Calculated properties

| Formula | Symmetry | Method | Remark | Energy of mixing from Ti3InN and Ti3GaN in the Pm-3m structure [meV/atom] |
|---|---|---|---|---|
| ordered Ti3In0.5Ga0.5N | Fm-3m | r²SCAN | doubtful: the cell and its end members may not have kept one structure | 8.400 |